First-principles data

| crystal | space group | functional | remark | highest phonon at Γ with LO-TO splitting [cm⁻¹] | experiment |
|---|---|---|---|---|---|
| rock-salt EuTe | Fm-3m | GGA-PBE | the same as without the splitting, since it is a metal in PBE | 109 | EuTe (phase not stated): zone-centre LO phonon 145 cm⁻¹ (1.8 K, resonant Raman scattering) |